First-principles data

## P42/mnm GeO2(100) on F-43m AlP(100)
r²SCAN+rVV10 results
d_min (film–substrate): 1.67 angstrom
dipole-induced potential shift at the interface: -0.576 eV